Simulation summary

Formula	Symmetry	Case	Functional	Result
TaMoS₄	R3m, #160	Bi on the Ta site (BiTa), sublattice concentration 1/4	vdW-DF3-opt1	electronic DOS in a window of about ±0.4 eV centered on the Fermi energy 0.221 states/eV per atom
Sc₉ZrIn₂	P4/mmm, #123	-	AM05	electronic DOS in a window of about ±0.4 eV centered on the Fermi energy 1.386 states/eV per atom
Mn₂IrRhCo₂Al₂	P4̄m2, #115	neutral antisite Mn on the Rh sublattice (MnRh), supercell of 32 atoms	r2SCAN meta-GGA	electronic DOS in a window of about ±0.4 eV centered on the Fermi energy 0.595 states/eV per atom; spin polarization around the Fermi energy 22.55 %; total spin magnetic moment of the cell 37.7 μ_B; largest local spin magnetic moment μ_spin 3.440 μ_B
Zr₃Nb₂Sn₃	P6₃/mcm, #193	In on the Sn site (InSn), sublattice concentration 1/12	HSE06 hybrid DFT	electronic DOS in a window of about ±0.4 eV centered on the Fermi energy 0.500 states/eV per atom
RuCuAl₄	P4/mmm, #123	neutral antisite Ru on the Al sublattice (RuAl), supercell of 24 atoms	DFT (PBEsol)	electronic DOS in a window of about ±0.4 eV centered on the Fermi energy 0.509 states/eV per atom
Ba3CaNi	R-3m	Fe substituting for Ni, 1 in 7	HSE03	electronic DOS in a window of about ±0.4 eV centered on the Fermi energy 0.737 states/eV per atom; spin polarization around the Fermi energy -0.50 %; total spin magnetic moment of the cell 1.83 μ_B; largest local spin magnetic moment μ_spin 2.847 μ_B
EuC₂	I4/mmm, #139	-	HSE06 hybrid DFT	electronic DOS in a window of about ±0.4 eV centered on the Fermi energy 0.379 states/eV per atom; spin polarization around the Fermi energy 82.38 %; largest local spin magnetic moment μ_spin 6.676 μ_B
BaNi₂Ge	P6₃/mmc, #194	Si on the Ge site (SiGe), sublattice concentration 1/8	HISS	electronic DOS in a window of about ±0.4 eV centered on the Fermi energy 0.483 states/eV per atom
TiTa	P4/mmm, #123	-	r2SCAN+SOC	electronic DOS in a window of about ±0.4 eV centered on the Fermi energy 1.599 states/eV per atom
Hf₇TaC₆N₂	Cm, #8	neutral missing Hf atom (VHf) (site 1 of 7), supercell of 48 atoms	HISS	electronic DOS in a window of about ±0.4 eV centered on the Fermi energy 0.125 states/eV per atom
SrAuSbSe3	P21/m	-	DFT-LDA	electronic DOS in a window of about ±0.4 eV centered on the Fermi energy 0.101 states/eV per atom
HfNb₂Mo₈	C2/m, #12	-	HSE12s+SOC	electronic DOS in a window of about ±0.4 eV centered on the Fermi energy 0.493 states/eV per atom